DFT results

Within r²SCAN+rVV10, the etch step (*O)SiF3 + HCl(g) → *OH + SiClF3(g) (HCl breaking the last Si-O back bond; once the site has reacted with 2 HF) on NH2-terminated α-cristobalite SiO2(101) at 4.9 NH2 nm⁻² (1.63 nm² cell) (remark: the surface is metastable, as it has a lower form) is found to have a vacuum-aligned highest occupied level of the product slab, free of gaseous products of -6.01 eV, a lowest unoccupied eigenvalue of the reacted slab, referenced to the vacuum level, with no gas-phase products present of -0.55 eV and a Δμ⊥ per cell (outward positive, post-step minus pre-step surface, any gas product gone) of 0.24 e Å.
The reaction N-Zr(C5H5)(NMe2)2* + NH3 + NH3 → N-Zr(C5H5)(NH2)(NMe2)* + HNMe2 + NH3 (co-reactant's ligand exchange; following N-H* + ZrCp(NMe2)3 → N-Zr(C5H5)(NMe2)2* + HNMe2; the grafted Zr is bonded to one NH of the surface) on β-Si3N4(0001) with respective NH2 and NH surface densities of 6.0 and 6.0 nm⁻² (1.50 nm² cell) was studied in r²SCAN+rVV10, where its slab HOMO energy vs. vacuum before reaction equals -4.34 eV, its slab LUMO energy relative to vacuum before the reaction step equals -0.77 eV, its change in outward dipole moment per cell from the initial surface to the transition state equals -0.28 e Å and its Hirshfeld charge Q_Hirsh (reacting Zr, TS) equals 0.94 e.
Within r²SCAN+rVV10, the etch step (*Si)(*SiH)2SiBr + H2O(g) → (*Si)(*SiH)SiBr(OH) + *SiH2 (H2O breaking the Si-Si chain bond) on H-covered Si(110) with one adatom bound to each topmost Si (1.25 nm² cell) (remark: its k-points omit Γ, so the gap may be too wide) is found to have a slab HOMO energy vs. vacuum before the reaction step of -5.47 eV and a lowest unoccupied level of the slab relative to the vacuum level before reaction of -3.39 eV.